[ωB97M-V/C-PCM//B3LYP-D4] the aqueous oxidation of the Ge-Sn bond of GeH3-SnH3 (a cluster model of GeSn) by HO2⁻, 3 further explicit waters, etchant at 1 mol/L, an alternative to the lowest path found, multistep oxidation (remark: this method missed its lab check): free energy of activation ΔG_act (25 °C, max. rise from reactants or any prior minimum) = 96.7 kJ/mol
[PBEsol ΔSCF on r2SCAN+rVV10 geometries] hydroxylated α-Al2O3(0001) slab carrying 15.3 bridging OH groups per square nanometer of surface, C atom (in C9H21O3Ti; bonded to H, O and 2 C; one of 3 alike) of the adsorbed product of the step O-H* + Ti(OiPr)4 → O-Ti(OiPr)3* + iPrOH, adsorption density 0.73 nm⁻² (remark: not checked against measurements; the product may have lower forms): core-level C 1s binding-energy shift (relative to C bonded to H, O and 2 C in gaseous Ti(OiPr)4) = -1.58 eV
[B2GP-PLYP-D3(BJ)//ωB97X-D3(BJ)] the gas-phase dissociative electron attachment e⁻ + Hf(OMe)4(CO) → Hf(OMe)4⁻ + CO (remark: not checked against measurements): thermodynamic threshold (T = 0 K) = 0.94 eV
[r2SCAN+rVV10] cubic rocksalt (B1) Al0.67Sc0.33N with 8.33% lanthanum substitution on the cation sublattice, stress-free, Al28Sc16La4N48 SQS supercell, one configuration (remark: this method missed its lab check): ΔE relative to wurtzite = 220.8 meV per formula unit
[transition-state theory on rev-vdW-DF2//r2SCAN+rVV10] clean ruthenium (0001) surface, reaction HfCp(NMe2)3 → Hf(C5H5)(NMe2)2* + NMe2* (HfCp(NMe2)3 = (cyclopentadienyl)tris(dimethylamido)hafnium) at a full inhibitor layer of butanoic acid (bound by nPrCOOH → C4H7O2* + ½ H2; 6.3 per nm²), less one molecule per cell,, 1.57 nm² periodic slab, gas held at 10 Pa (remark: not checked against measurements; from a constrained structure, not a true saddle; with estimated vibrations): lg(k/s⁻¹) for the reaction starting from the adsorbed state, 250 °C = -50.2
[r2SCAN+rVV10] a-HfO2 (6.7 OH/nm²), reaction O-H* + HfCp2Cl2 → O-Hf(C5H5)2Cl* + HCl (HfCp2Cl2 = dichlorobis(cyclopentadienyl)hafnium) at a full inhibitor layer of bis(dimethylamino)dimethylsilane (bound by SiMe2(NMe2)2 + H* → SiC4H12N* + C2H7N; 1.7 per nm²), less one molecule per cell,, lateral cell area: 1.19 nm² (remark: not checked against measurements; one patch of a glass that a learned potential made): overall energy change of reaction from isolated reactants to isolated products = -0.03 eV
[r2SCAN with spin–orbit coupling] HfGa in #57, crystal structure from r²SCAN, lattice constants ordered c < b < a: a-axis ρ₀λ figure of merit in the constant-mean-free-path approximation = 88.9 ×10⁻¹⁶ Ω m², (ρ₀λ)_b, constant mean free path = 30.7 ×10⁻¹⁶ Ω m², ρ₀λ product along c (constant mean free path approximation) = 17.9 ×10⁻¹⁶ Ω m², resistivity × mean free path (constant MFP, based on direction-averaged conductivity) = 30.1 ×10⁻¹⁶ Ω m²
[rev-vdW-DF2] Co(CO)2/CoAl(110) with mixed Al/Co termination: nearest-neighbor distance from adsorbate Co to surface Co = 2.23 Å, shortest Co–Al bond length between adsorbate and surface = 2.67 Å, shortest C–Co bond length between adsorbate and surface = 1.81 Å, shortest C–Al bond length between adsorbate and surface = 2.48 Å, Co–C bond length in the adsorbate = 1.89 Å, r_max(C–O), adsorbate-internal bonds = 1.25 Å
[HSE06 ΔSCF] monoclinic HfO2(001) on amorphous SiO2, Si atom (bonded to 4 O at 1.61 to 1.64 Å; 0.6 Å into the amorphous SiO2 from the interface) in a stack (remark: atoms' shifts narrowly missed their lab check; one small model of the interface; the frozen core made Si's shifts 12% too large in test molecules): core-level shift (CLS) of Si 2p from its mean binding energy at interior sites of the amorphous SiO2 = -0.56 eV
[r²SCAN] Sc-doped layered hexagonal AlN (29.2% of cation sites, layers held flat), stress-free, Al34Sc14N48 SQS supercell, one configuration (remark: not checked against measurements): ΔE relative to wurtzite = 107.5 meV per formula unit
[optB88-vdW//rev-vdW-DF2] the reaction CCCHCHO* → CCCHCO* + H* on Cu(111) (remark: not checked against measurements): surface reaction energy ΔE, each adsorbate in its own cell = 0.96 eV
[r2SCAN+rVV10] monoclinic (P21/c) Hf0.5Zr0.5O2 with Zn on 3.12% of the cation sites and compensating vacancies on 1.56% of the O sites, stress-free, one quasi-random Zr16Hf15ZnO63 cell (remark: not checked against measurements): mean high-frequency relative permittivity = 4.70